rev-vdW-DF2 gives the band of the bend of OH bonded to Si (mixed with the Si-O stretch of OH bonded to Si; the higher in wavenumber of 2 such; one mode per cell) at the reacting site before the step O-H* + O-HfCl3* → (O)2HfCl2* + HCl (earlier: HfCl4 binds at O-H and loses Cl as HCl) on SiO$_2$ (amorphous, surface OH: 4.1 nm⁻²) (1.5 nm² cell) (remark: such values missed their lab check in r2SCAN+rVV10; one small patch, and a learned potential made the glass) a harmonic vibrational wavenumber ν̃ of 927 cm⁻¹. HSE06 at r2SCAN's lattice predicts that a N substitutional complexed with an Au substitutional in Si (charge 0, C3v symmetry, local vibrational mode: the only one, 2-fold degenerate) (remark: the ground state's spin is unsure; another spin is lower in r2SCAN) has a harmonic mode frequency ω (64-site supercell, Brillouin zone sampled at one point) of 653 cm⁻¹.